Calculated properties

Q: What does DFT (PBEsol) give for DyTaO4 (space group P2/c) (-1% biaxial strain in the (010) plane)?
A: The largest Dy–ligand distance in the first coordination shell is 2.525 angstrom and the out-of-plane strain ε_⊥ for the (010) orientation is 1.030 %.